First-principles data

The reaction [C4H9S]* + SiH3(NiPr2) → NiPr2* + [C4H9S]SiH3 (SiH3(NiPr2) = (diisopropylamino)silane) at a full inhibitor layer of butanethiol (bound by BuSH → C4H9S* + ½ H2; 5.7 per nm²) on bare Ru(0001) (1.57 nm² cell) was studied in r2SCAN+rVV10 (remark: not checked against measurements; from a constrained structure, not a true saddle), where its apparent activation energy relative to the separated reactants equals 5.95 eV and its energy barrier with respect to the adsorbed state equals 6.36 eV.
Within ωB97M-V//r2SCAN+rVV10, the reaction [C5H9O2]* + Hf(NMe2)4 → NMe2* + [C5H9O2]Hf(NMe2)3 (Hf(NMe2)4 = tetrakis(dimethylamido)hafnium) at a full inhibitor layer of pivalic acid (bound by tBuCOOH + NH2* → C5H9O2* + NH3; 3.4 per nm²), less one molecule per cell, on amorphous Si3N4 with 4.3 NH2 and 4.3 NH per nm² (1.16 nm² cell) (remark: not checked against measurements; from a constrained structure, not a true saddle; its edge-sharing tetrahedra may be unusually reactive; one patch of a glass that a learned potential made; the slab has a lower form) is found to have an apparent activation energy relative to the separated reactants of 2.69 eV and an energy barrier with respect to the adsorbed state of 3.53 eV.
The reaction [C5H7O2]* + RuCp2 → C5H5* + [C5H7O2]Ru(C5H5)* (RuCp2 = bis(cyclopentadienyl)ruthenium) at a full inhibitor layer of acetylacetone (enol) (bound by Hacac → C5H7O2* + ½ H2; 3.4 per nm²), less one molecule per cell, on pristine TiN(100) (A = 1.78 nm² per cell) was studied in optB88-vdW//r2SCAN+rVV10 (remark: not checked against measurements; from a constrained structure, not a true saddle), where its apparent activation energy relative to the separated reactants equals 4.33 eV and its energy barrier with respect to the adsorbed state equals 5.02 eV.
The reaction Zr(NMe2)4 → Zr(NMe2)3* + NMe2* (Zr(NMe2)4 = tetrakis(dimethylamido)zirconium) at a full inhibitor layer of acetic acid (bound by AcOH → C2H3O2* + ½ H2; 6.7 per nm²), less one molecule per cell, on bare Cu(111) (1.48 nm² cell) was studied in rev-vdW-DF2//r2SCAN+rVV10 (remark: not checked against measurements; a higher saddle may lie on the way; the inhibitors move aside, over an unknown barrier; the top may be a constrained point on the way into the layer), where its apparent activation energy relative to the separated reactants equals -0.37 eV, its energy barrier with respect to the adsorbed state equals 0.24 eV and its change in transition-state energy due to the inhibitor (inhibited − uninhibited, most favorable site on each) equals 0.49 eV.
The reaction [O]* + MoCl5 → Cl* + [O]MoCl4* at a full inhibitor layer of pivalic acid (bound by tBuCOOH → C5H9O* + O* + ½ H2; 2.6 per nm²) on bare Mo(110) slab (A = 1.54 nm² per cell) was studied in optB88-vdW//r2SCAN+rVV10 (remark: not checked against measurements; from a constrained structure, not a true saddle; the top may be a constrained point on the way into the layer), where its apparent activation energy relative to the separated reactants equals -0.60 eV.
The reaction O-H* + GaMe3 → O-GaMe2* + CH4 (GaMe3 = trimethylgallium) on amorphous Al$_{2}$O$_{3}$ surface with an OH density of 7.2 nm⁻² (A = 1.11 nm² per cell) was studied in rev-vdW-DF2//r2SCAN+rVV10 (remark: r2SCAN+rVV10 missed its lab check on barriers; one patch of a glass that a learned potential made; the slab has a lower form), where its apparent activation energy relative to the separated reactants equals -0.67 eV.
Within r2SCAN on r2SCAN+rVV10 geometries, the reaction Si-F + HF → Si-F + HF of one molecule with one Si-F bond in fluorinated silica glass (SiOF) at 7 at.% F (simulated as Si$_{36}$F$_{8}$O$_{68}$) (a single 1.59 Å bond taken as typical, Si under attack has 1 Si–F and 3 Si–O bonds, leaving F is bonded to 1 Si) (remark: barely checked against measurements; the glass is a bond-switching model; probably about 0.2 eV too low, to judge by coupled cluster on molecules) is found to have an E$_{TS}$ (vs. free gas + empty glass) of 1.27 eV and an activation energy relative to the molecule's lowest-energy state next to the bond of 1.64 eV.
Within r2SCAN+rVV10, the reaction Si-CH3 + HF → Si-F + CH4 of one molecule with one Si-CH3 bond in carbon-doped oxide (SiCOH) with one CH3 per Si (amorphous Si$_{22}$C$_{22}$O$_{33}$H$_{66}$ model) (lowest-lying among such bonds considered) (remark: barely checked against measurements; the glass is a bond-switching model; probably about 0.2 eV too low, to judge by coupled cluster on molecules) is found to have an E$_{TS}$ (vs. free gas + empty glass) of 1.22 eV.
The reaction Ru(tmm)(CO)3 → Ru(tmm)(CO)2* + CO (Ru(tmm)(CO)3 = tricarbonyl(trimethylenemethane)ruthenium) at a full inhibitor layer of ethanol (bound by EtOH + OH* → C2H5O* + H2O; 4.7 per nm²) on amorphous Ta2O5 with 4.7 OH per nm² (1.27 nm² cell) was studied in rev-vdW-DF2//r2SCAN+rVV10 (remark: not checked against measurements; a surface atom is drawn up, over an unknown barrier; from a constrained structure, not a true saddle; one patch of a glass that a learned potential made; the slab has a lower form), where its apparent activation energy relative to the separated reactants equals 3.20 eV, its energy barrier with respect to the adsorbed state equals 3.61 eV and its change in transition-state energy due to the inhibitor (inhibited − uninhibited, most favorable site on each) equals 2.32 eV.
The reaction [C4H7O2]* + Ru(EtCp)2 → EtCp* + [C4H7O2]Ru(EtCp) (Ru(EtCp)2 = bis(ethylcyclopentadienyl)ruthenium) at a full inhibitor layer of butanoic acid (bound by nPrCOOH + OH* → C4H7O2* + H2O; 3.4 per nm²) on amorphous SiO$_{2}$ surface with an OH density of 4.1 nm⁻² (A = 1.45 nm² per cell) was studied in HSE06-D3(BJ)//r2SCAN+rVV10 (remark: not checked against measurements; a higher saddle may lie on the way; from a constrained structure, not a true saddle; one patch of a glass that a learned potential made; the slab has a lower form), where its apparent activation energy relative to the separated reactants equals 3.48 eV and its energy barrier with respect to the adsorbed state equals 4.38 eV.
Within optB88-vdW//r2SCAN+rVV10, the reaction O-[C3H9Si]* + HfCl4 → O-HfCl3* + [C3H9Si]Cl at a full inhibitor layer of (dimethylamino)trimethylsilane (bound by SiMe3(NMe2) + H* → SiC3H9* + C2H7N; 2.5 per nm²) on amorphous Si$_{2}$N$_{2}$O substrate exposing 1.7 NH$_{2}$, 3.4 OH and 3.4 NH sites per square nanometer (A = 1.18 nm² per cell) (remark: not checked against measurements; its edge-sharing tetrahedra may be unusually reactive; one patch of a glass that a learned potential made; the slab has a lower form) is found to have an apparent activation energy relative to the separated reactants of 1.36 eV, an energy barrier with respect to the adsorbed state of 1.92 eV, a reaction energy from the separated reactants to the adsorbed products of 0.22 eV and a ΔE, separated reactants → separated products of 0.94 eV.
The reaction Si-N + CH3OH → Si-OCH3 + H-N of one molecule with one Si-N bond in amorphous silicon nitride with 20 at.% incorporated H (SiN:H, simulated as Si$_{44}$N$_{62}$H$_{26}$) (one site selected as typical, initial bond length 1.74 Å, attacked Si linked to 1 H and 3 N, leaving-group N to 3 Si at 111° and 126° to the bond being broken) was studied in r2SCAN on r2SCAN+rVV10 geometries (remark: barely checked against measurements; the glass is a bond-switching model; probably about 0.2 eV too low, to judge by coupled cluster on molecules; the attacked bond doesn't fully break), where its E$_{TS}$ (vs. free gas + empty glass) equals 2.96 eV and its activation energy relative to the molecule's lowest-energy state next to the bond equals 1.16 eV.
The reaction O-[C3H9Si]* + Ru(EtCp)2 → O-Ru(EtCp)* + [C3H9Si]EtCp (Ru(EtCp)2 = bis(ethylcyclopentadienyl)ruthenium) at a full inhibitor layer of (dimethylamino)trimethylsilane (bound by SiMe3(NMe2) + H* → SiC3H9* + C2H7N; 3.0 per nm²), less one molecule per cell, on hydroxylated monoclinic ZrO2(-111), with 4.5 bridging OH per nm² (1.33 nm² cell) was studied in r2SCAN+rVV10 (remark: not checked against measurements; from a constrained structure, not a true saddle), where its apparent activation energy relative to the separated reactants equals 4.27 eV and its energy barrier with respect to the adsorbed state equals 5.32 eV.
Within r2SCAN+rVV10, the reaction HfCp(NMe2)3 → C11H22HfN3* + H* (by C-H scission; HfCp(NMe2)3 = (cyclopentadienyl)tris(dimethylamido)hafnium) at a full inhibitor layer of bis(dimethylamino)dimethylsilane (bound by SiMe2(NMe2)2 → SiC4H12N* + C2H6N*; 1.3 per nm²) on bare W(110) (1.48 nm² cell) (remark: not checked against measurements; the inhibitors move aside, over an unknown barrier) is found to have an apparent activation energy relative to the separated reactants of 0.69 eV, an energy barrier with respect to the adsorbed state of 1.45 eV, a change in transition-state energy due to the inhibitor (inhibited − uninhibited, most favorable site on each) of 3.91 eV and a reaction energy from the separated reactants to the adsorbed products of -0.36 eV.
The reaction O-[C3H9Si]* + MoCl5 → O-MoCl4* + [C3H9Si]Cl at a full inhibitor layer of (dimethylamino)trimethylsilane (bound by SiMe3(NMe2) + H* → SiC3H9* + C2H7N; 2.5 per nm²) on amorphous HfO2 with 6.7 OH per nm² (1.19 nm² cell) was studied in rev-vdW-DF2//r2SCAN+rVV10 (remark: not checked against measurements; an unconfirmed saddle; one patch of a glass that a learned potential made; other bonds change too), where its apparent activation energy relative to the separated reactants equals 0.84 eV and its energy barrier with respect to the adsorbed state equals 1.45 eV.
The reaction Si-O + H2O → Si-OH + H-O of one molecule with one Si-O bond in a-Na$_{2}$Si$_{2}$O$_{5}$ (at a representative 1.63 Å Si–O bond, with the attacked Si coordinated by 4 O, and the leaving O by 2 Si and 1 Na at 117° and 122° to that bond) was studied in PBE0-D3(BJ) on r2SCAN+rVV10 geometries (remark: barely checked against measurements; a learned potential made the glass; other bonds change too; probably about 0.2 eV too low, to judge by coupled cluster on molecules; the search is unsure in glasses with a metal; the highest of 2 saddles; a higher saddle may lie on the way), where its E$_{TS}$ (vs. free gas + empty glass) equals 1.28 eV.
Within HSE06-D3(BJ)//r2SCAN+rVV10, the reaction Si-H* + MoOCl4 → Si-MoOCl3* + HCl on 4H-SiC(0001) with 1 ML of H (one atop each surface Si) (A = 0.98 nm² per cell) (remark: r2SCAN+rVV10 missed its lab check on barriers; a lower path may exist; a spin crossing wasn't calculated; on the hexagonally stacked one of this polytype's two terraces) is found to have an apparent activation energy relative to the separated reactants of 1.96 eV.
Within r2SCAN+rVV10, the reaction O-H* + HfI4 → O-HfI3* + HI on model native oxide of Cu: Cu$_{2}$O(100), bridging OH coverage 5.6 per nm² (A = 1.43 nm² per cell) (remark: this method missed its lab check on barriers) is found to have an apparent activation energy relative to the separated reactants of -0.94 eV.
The reaction Si-C + H2S → Si-SH + H-C of one molecule with one Si-C bond in hydrogenated amorphous SiCN with 39 atomic percent hydrogen (simulated as Si$_{36}$N$_{22}$C$_{28}$H$_{54}$) (lowest-lying among such bonds considered) was studied in r2SCAN+rVV10 (remark: barely checked against measurements; the glass is a bond-switching model; probably about 0.2 eV too low, to judge by coupled cluster on molecules; a higher saddle may lie on the way), where its E$_{TS}$ (vs. free gas + empty glass) equals 0.63 eV.
The reaction Hf(NMe2)4 → Hf(NMe2)3* + NMe2* (Hf(NMe2)4 = tetrakis(dimethylamido)hafnium) on amorphous MoO$_{3}$ with 4.1 × 10¹⁴ OH/cm² (model of Mo native oxide) (A = 1.46 nm² per cell) was studied in optB88-vdW//r2SCAN+rVV10 (remark: r2SCAN+rVV10 missed its lab check on barriers; from a constrained structure, not a true saddle; one patch of a glass that a learned potential made), where its apparent activation energy relative to the separated reactants equals -1.37 eV.
Within r2SCAN+rVV10, the reaction Si-CH3 + HCl → Si-Cl + CH4 of one molecule with one Si-CH3 bond in organosilicate glass (SiCOH) with CH3/Si = 2/3 (Si$_{27}$C$_{18}$O$_{45}$H$_{54}$ model) (for one representative 1.84 Å Si–C bond, attacked Si coordinated by 3 O and 1 C, leaving C by 3 H and 1 Si, at 107°, 112° and 113° to the breaking bond) (remark: barely checked against measurements; the glass is a bond-switching model; probably about 0.2 eV too low, to judge by coupled cluster on molecules) is found to have an E$_{TS}$ (vs. free gas + empty glass) of 1.60 eV and an activation energy relative to the molecule's lowest-energy state next to the bond of 1.61 eV.
The reaction Ru(tmm)(CO)3 → Ru(tmm)(CO)2* + CO (Ru(tmm)(CO)3 = tricarbonyl(trimethylenemethane)ruthenium) at a full inhibitor layer of butanethiol (bound by BuSH + OH* → C4H9S* + H2O; 2.7 per nm²), less one molecule per cell, on amorphous TiO$_{2}$ surface with an OH density of 4.1 nm⁻² (A = 1.46 nm² per cell) was studied in r2SCAN+rVV10 (remark: not checked against measurements; from a constrained structure, not a true saddle; one patch of a glass that a learned potential made), where its apparent activation energy relative to the separated reactants equals 1.13 eV, its energy barrier with respect to the adsorbed state equals 1.74 eV and its change in transition-state energy due to the inhibitor (inhibited − uninhibited, most favorable site on each) equals 0.15 eV.
The reaction Si-O + H2O → Si-OH + H-O of one molecule with one Si-O bond in a-Si$_{4}$O$_{5}$N$_{2}$ (one typical bond, r = 1.61 Å, θ(Si–O–Si) = 149°, nearest neighbors of attacked Si: 3 O and 1 N, of leaving O: 2 Si) was studied in r2SCAN+rVV10 (remark: barely checked against measurements; a learned potential made the glass; probably about 0.2 eV too low, to judge by coupled cluster on molecules), where its E$_{TS}$ (vs. free gas + empty glass) equals 1.83 eV and its activation energy relative to the molecule's lowest-energy state next to the bond equals 2.02 eV.
The reaction B-O + H2O → B-OH + H-O of one molecule with one B-O bond in borophosphosilicate glass with three B and two P to 14 Si (modelled as Si28B6P4O75) (mean over 3 typical bonds) was studied in rev-vdW-DF2 on r2SCAN+rVV10 geometries (remark: barely checked against measurements; the glass is a bond-switching model; probably about 0.2 eV too low, to judge by coupled cluster on molecules), where its E$_{TS}$ (vs. free gas + empty glass) equals 0.81 eV and its activation energy relative to the molecule's lowest-energy state next to the bond equals 1.27 eV.
Within HSE06-D3(BJ)//r2SCAN+rVV10, the reaction C6H6N* + H2 → aniline + H* at a full inhibitor layer of aniline (bound by aniline + OH* → C6H6N* + H2O; 3.6 per nm²) on wz-CoO(0001) with 5.7 bridging OH nm⁻², as a model of the native oxide on cobalt (A = 1.40 nm² per cell) (remark: r2SCAN+rVV10 missed its lab check on layers' densities and losses; the reference surface relaxed to a lower form; the surface rearranged as it relaxed) is found to have an apparent activation energy relative to the separated reactants of 0.41 eV, a reaction energy from the separated reactants to the adsorbed products of -0.04 eV, a ΔE, separated reactants → separated products of 1.07 eV and a desorption energy E$_{des}$ of the gas-phase product of 1.10 eV.